Simulation summary

[PBEsol on HSE06 geometries] monoclinic ZrO2 [P2_1/c, #14], Cl_O–F_i, charge -1, spin 1/2, on the O site with 3 Zr at a mean 2.09 Å, about C1 symmetry, nucleus: Zr with 6 O at 2.12 to 2.30 Å and 1 Cl at 2.48 Å, with the most spin (remark: hardly checked against measurements for such a metal; the orbital term is left out, and may be large; the isotropic part lacks core polarization): anisotropic component (A∥ − A_iso)/2 of the ⁹¹Zr hyperfine tensor = 9.14 MHz